Simulation summary

1. freestanding (011)-oriented Hf₀.₅Zr₀.₅O₂ thin film 8 cation layers thick, cut from the ferroelectric orthorhombic Pca2_1 phase, polar c axis, layer-by-layer Hf/Zr ordering, coverage of 3 H₂O on each face with 1 H⁺ relocated from the positive to the negative face, both per 37 Å²: r2SCAN+rVV10 (remark: not checked against measurements; some molecules are loosely bound and turn easily; sensitive to the arrangement of H) vacuum level at the polarization's positive face minus that at its negative face -0.65 eV
2. free-standing wurtzite (P6_3mc) ZnO(0001) slab with 6 cation layers, 2×2 lateral cell of 36 Å², positive face decorated with OH⁻ and negative face with H⁺, 2 per face per cell: PBEsol on r2SCAN+rVV10 geometries (remark: not checked against measurements; sensitive to the arrangement of H) vacuum level at the polarization's positive face minus that at its negative face -0.44 eV
3. freestanding (011)-oriented ZrO₂ thin film 8 cation layers thick, cut from the ferroelectric orthorhombic Pca2_1 phase, P along [001], double-sided H₂O adsorption (3 per face) with 1 H⁺ removed at P+ and re-adsorbed at P−, all per 38 Å² cell: LDA on r2SCAN+rVV10 geometries (remark: not checked against measurements; some molecules are loosely bound and turn easily; sensitive to the arrangement of H) vacuum level at the polarization's positive face minus that at its negative face -0.78 eV